First-principles data

crystal, case, theory, remark, result
"H/Si(111) surface, H-covered everywhere but the reaction site", "reaction SiH3Cl(g) → SiH3* + Cl* (dissociative adsorption) at two neighbouring top atoms (bare Si and bare Si), 1.15 nm² cell", RPBE//r²SCAN+rVV10, not checked against measurements, ΔE_ads before reaction (negative if bound) 0.16 eV; energy of the product relative to the separated reactants -2.01 eV
α-cristobalite SiO₂(101) with 4.9 Q3 silanols (single Si-OH) per nm², "reaction O-Hf(C5H5)(NMe2)2* + H2O → O-Hf(C5H5)(NMe2)(OH)* + HNMe2 (co-reactant's ligand exchange; following O-H* + HfCp(NMe2)3 → O-Hf(C5H5)(NMe2)2* + HNMe2; the grafted Hf is bonded to one O of the surface), 1.63 nm² cell", r²SCAN+rVV10, not checked against measurements, "ΔE_ads before reaction (negative if bound) -0.79 eV; reaction energy ΔE, separated reactants → separated products -0.64 eV; energy of reaction from isolated reactants to adsorbed products, before any product desorbs -1.03 eV; desorption energy of the gaseous product 0.39 eV"
"Si0.5Ge0.5(100)-(2×1), with one Cl on each dimer atom", "etch step (*Ge)2SiCl2 + HCl(g) → (*Ge)SiCl3 + *GeH (HCl breaking the Si-Ge back bond; once the site has reacted with 1 HCl), at the Si that starts bonded to Cl at 2.05, Cl at 2.07, Ge at 2.40 and Ge at 2.41 Å, whose 2.41 Å bond breaks, 1.22 nm² cell", RPBE//r²SCAN+rVV10, not checked against measurements; includes the strain of a crowded layer; one random arrangement of the alloy, energy of adsorption before reaction (negative = favourable) 0.08 eV; E(product) − E(separated reactants) at the best site found 0.15 eV
Ge(111) with one Cl on each top Ge atom, "etch step (*Ge)3GeCl + HCl(g) → (*Ge)2GeCl2 + *GeH (HCl breaking the Ge-Ge back bond), 1.25 nm² cell", rev-vdW-DF2//r²SCAN+rVV10, not checked against measurements, "adsorption energy of the reactant in the initial state, negative when bound -0.13 eV; E(product) − E(separated reactants) 1.18 eV"
otherwise hydrogen-covered (0001) face of 4H-SiC with bilayer steps, "reaction SiHCl3(g) → SiCl3* + H* (dissociative adsorption; SiCl3 goes to the Si atom and H to the C atom) at an atom of a step's edge and a top atom bonded to it (bare C and bare Si), 2.62 nm² cell", RPBE//r²SCAN+rVV10, not checked against measurements, ΔE_ads before reaction (negative if bound) 0.17 eV; energy of the product relative to the separated reactants -2.02 eV